Q: What does r²SCAN+rVV10 give for the reaction NH3 → NH2* + H* (dissociative adsorption) on clean (110) surface of Mo (1.12 nm² supercell)?
A: The difference in zero-point energy between the transition state and the adsorbed state is -0.19 eV, the ΔE_ZPE of the TS with respect to the separated reactants is -0.09 eV, the zero-point energy correction to the adsorption energy before reaction is 0.10 eV and the ZPE correction to the reaction energy, separated reactants → product is -0.04 eV.